gas-phase reaction SiH3(SH) → SiH2 + H2S by CCSD(T)//PBE0-D3(BJ) (remark: not checked against measurements) → reaction enthalpy at 298 K 272.1 kJ mol⁻¹
gaseous NbCl4⁻, triplet, anion of: niobium tetrachloride by ωB97M-V//ωB97X-D3(BJ) (remark: the singlet is spin-contaminated, so the true gap is probably about twice this) → electronic energy of the singlet state with respect to the triplet state 0.32 eV
bare monoclinic HfO2(001), ordered monolayer of the thiol C2H6S (R-SH → RS* + H*, R = ethyl, H* on a surface anion), 3.79 molecules per nm², 1 per cell by rev-vdW-DF2 (remark: this kind of calculation missed its lab check; such changes were mostly too negative) → ΔWF upon coating (vacuum-level offset, band bending not included) -1.24 eV
gallium zinc oxide (amorphous, 1 Ga per 2 Zn), Zn atom (bonded to 4 O at 1.95 to 2.02 Å), defect-free quenched configuration #2 by HSE06 on r²SCAN geometries (remark: such values missed their lab check; a learned potential made the glass) → zinc-67 quadrupolar coupling C_Q 7.3 MHz
O-site F dopant in low-density a-InGaZnO4 (5.53 g/cc), on O site, pre-defect bond distances to Zn/In/In = 1.96/2.05/2.07 Å by DD-PBE0 (remark: a learned potential made the glass; not checked against measurements; one site in one model; the ion has left its site, so it's more like an interstitial near a neutral vacancy) → (-/+) CTL below the CBM 0.29 eV
wurtzite GaN, Si_Ga–V_Ga, charge -1, spin 1/2, about C1 symmetry, nucleus: Ga with 4 N at 1.92 to 1.95 Å, 1.93 Å from the atom with the most spin by PBEsol on HSE06 geometries → nuclear quadrupole coupling constant (NQCC) of gallium-69 -12.0 MHz, atomic spin population (Voronoi partitioning) 0.001 electrons
amorphous mixed oxide of indium, gallium and zinc in the atomic proportions 5:1:6, O atom (bonded to 2 Ga and 2 Zn at 1.83 to 2.49 Å), defect-free quenched configuration #3 by r2SCAN meta-GGA (remark: such values missed their lab check; a learned potential made the glass) → ¹⁷O NMR quadrupolar coupling parameter C_Q 4.70 MHz, EFG asymmetry parameter η 0.11
otherwise H-covered Si(001) with a (2×1) reconstruction, reaction SiH2Cl* + H* → SiH2* + HCl(g) (elimination from an adsorbed fragment; the group's Cl leaves with the other site's H, and its Si atom bonds to that site) at the two atoms of one dimer (Si-SiH2Cl and Si-H), in-plane supercell area 2.36 nm² by RPBE//r²SCAN+rVV10 (remark: not checked against measurements) → ΔE_rxn (separated products) 1.83 eV, reaction energy with products still adsorbed 1.90 eV, E_des of the gaseous product -0.07 eV